## La3In4Ge in I4/mcm, (100) surface, ending in La over 2 In
r2SCAN results
work function φ: 3.50 eV

## Al3Pd4MgLa2 in P-4m2, (112) slab, terminated by Al over Pd
r2SCAN results
work function φ: 3.58 eV

## Cu2BS3 in Cc, (001) slab, terminated by S over 2 S
r2SCAN results
work function φ: 6.42 eV

## Zr4SrSe8 in R-3m, (01-12) slab, terminated by 2 Se over SrZr2
r2SCAN+rVV10 results
work function φ: 3.92 eV

## B2 PdMg, (100) slab, terminated by Pd over Mg
r2SCAN results
work function φ: 4.50 eV

## C15 Mo2Hf, (100) slab, terminated by Hf over 2 Mo
r2SCAN results
work function φ: 3.63 eV

## YGe in I41/amd, (103) slab, terminated by Y over Y and 2 Ge
r2SCAN results
work function φ: 3.10 eV

## Pd4Se in P-421c, (001) slab, terminated by 2 Pd over 2 Pd
r2SCAN results
work function φ: 4.69 eV

## Al2FeMn in Pmmm, (010) slab, terminated by half a layer of Al over MnFe
r2SCAN results
work function φ: 4.16 eV

## GaNiEr in Pnma, (100) slab, terminated by Er over Ga
r2SCAN results
work function φ: 2.84 eV

## IrSb2 in P21/c, (100) slab, terminated by Sb over Ir
r2SCAN results
work function φ: 4.80 eV

## V4Zn5 in I4/mmm, (110) surface, ending in half a plane of Zn over V2Zn
r2SCAN results
work function φ: 4.23 eV

## Bi5TiLa3 in P63/mcm, (0001) slab, terminated by La3Bi3 over TiBi2
r2SCAN+rVV10 results
work function φ: 3.44 eV

## RuSrO3 in R-3c, (01-12) slab, terminated by O over Ru
r2SCAN results
work function φ: 4.75 eV
experimental value: RuSrO3 (Pnma): work function 5.3 eV (approximate value)

## Pt2LuSi2 in P4/nmm, (112) slab, terminated by PtSi over Lu2Pt2Si2
r2SCAN results
work function φ: 4.37 eV

## Rh2NdP2 in P4/nmm, (001) slab, terminated by half a layer of P over Nd
r2SCAN results
work function φ: 4.19 eV